Simulation summary

Within r2SCAN, germanium-arsenic-selenium-sulfur glass (21 at.% Ge, 22 at.% As, 51 at.% Se and 6 at.% S) (remark: a learned potential made the glass) is found to have a static dielectric constant of 11.813.
glassy titanium-zirconium-aluminum (47 at.% Ti, 27 at.% Zr and 26 at.% Al) was studied in r2SCAN (remark: a learned potential made the glass; some cells are partly ordered; this method failed its lab check), where its total thermal conductivity (600 K) equals 8.59 W/(m K).